DFT results

According to r2SCAN+rVV10, a C atom (in C6H18N3Si; bonded to 3 H and N; one of 6 alike) of reacted SiH(NMe2)3 (split into C6H18N3Si (on O) and H (on Ru)) on Ru(0001)-p(2×2)-O (θ = 1/4, hcp sites) (coverage 0.99 × 10¹⁴ cm⁻²) (remark: other products may be lower) has a smallest bond length d(C–H) of 1.09 Å, a longest C–H bond length of 1.10 Å, a d(C–N) of 1.45 Å and a vertical distance above the highest heavy atom of the adsorbate-free surface of 3.1 Å. At the r2SCAN+rVV10 level, a C atom (bonded to 2 H and 2 C; one of 2 alike) of intact adsorbed tricarbonyl(1,3-cyclohexadiene)ruthenium on bare RuAl (110) substrate (coverage 1.00 × 10¹⁴ cm⁻²) shows a smallest bond length d(C–H) of 1.09 Å, a longest C–H bond length of 1.10 Å, a minimum bond distance r_min(C–C) of 1.51 Å, a longest C–C bond of 1.53 Å and a vertical distance above the highest heavy atom of the adsorbate-free surface of 4.7 Å.